First-principles data

compound  system  method  remark  reaction energy (from the separated reactants to the adsorbed products, with the surface annealed) [eV]
clean Ru(0001)  reaction BuSH → C4H9S* + H* (by C-H scission; BuSH = butanethiol), 1.01 nm² cell  r2SCAN+rVV10  not checked against measurements  -2.51